Computed values

## suolunite (Ca2Si2O5(OH)2·H2O) (space group Fdd2), (100) surface
DFT-r2SCAN results
remark: perhaps lowered by a distortion
surface formation energy: 0.72 J/m²

## Ni₇PdSi₈(110) surface (space group P1̄), no spin
DFT-PBEsol results
surface formation energy: 2.00 J/m²

## InHf4N3 (space group P63/mmc), (0001) surface
DFT (LDA) results
surface formation energy: 2.03 J/m²

## ZrAu₃(001) surface (space group Pmmn)
DFT-r2SCAN results
surface formation energy: 1.34 J/m²

## Ag₁₆Ga₈AlB₇Se₃₂(103) surface (space group I4̄)
DFT-r2SCAN results
remark: perhaps lowered by a distortion
surface formation energy: 0.55 J/m²

## Na2TeO4 (space group Pbcn), (100) surface
DFT-r2SCAN results
surface formation energy: 0.63 J/m²

## Nd3AgSiS7 (space group P63), (30-31) surface
r2SCAN+rVV10 results
remark: perhaps lowered by a distortion
surface formation energy: 0.89 J/m²

## TaV₂W₂Si₁₀(201̄) surface (space group C2)
DFT-r2SCAN results
surface formation energy: 2.21 J/m²